[PBEsol] Ti4Zn2O [C2/m]: bulk modulus B = 145 GPa
[HSE06] Sn4OF6 [P212121]: formation energy from the elements = -2.11 eV atom⁻¹
[r2SCAN+rVV10] Li5Mg [Amm2]: atomic volume = 20.8 Å³/atom
[r2SCAN] Ta4Nb4Mo [I4/mmm], (301) surface: specific surface energy = 2.45 J/m2
[the study of doping limits (r2SCAN+rVV10, against HSE06's band edges)] KAc5Se8 [I-4]: n-type Fermi-level limit below EC = -0.35 eV, p-type doping limit above the VBM = 0.97 eV
[PBEsol] HfTiW4 [F-43m], (210)-oriented surface: specific surface energy = 3.35 J/m2
[r2SCAN] Ru2HfSi [Fm-3m]: atomic volume = 14.5 Å³/atom
[r2SCAN] TaNbC2 [R-3m], isolated Yb solute atom: Yb solution energy E_sol = -1.24 eV, Yb solution enthalpy at saturation = 0.14 eV, volume change per Yb solute atom = 4.0 Å^3
[r2SCANh] Ag16Cd8GeSi7S32 [Cm]: magnetic moment = 0.00 μB per atom
[r2SCAN+rVV10] Ca3MgSe4 [P4/mmm]: formation energy from the elements = -2.09 eV atom⁻¹
[r2SCAN+rVV10] TiW7 [P4/mmm]: formation energy from the elements = -0.06 eV atom⁻¹
[r2SCAN] Ho8Cu8AuPb7 [Fmm2] (remark: 4f moments left out): magnetic moment = 0.00 μB per atom
[r2SCAN] TmRuP [Pnma]: shear modulus μ = 86 GPa, E = 220 GPa
[r2SCAN] Cu6Al5 [Cmmm]: shear modulus μ = 60 GPa, E = 154 GPa
[r2SCAN] Ca2GaSnN [P21/m]: bulk modulus B = 54 GPa
[r2SCAN+rVV10] L10 PtZn, (100)-oriented surface: work function = 4.41 eV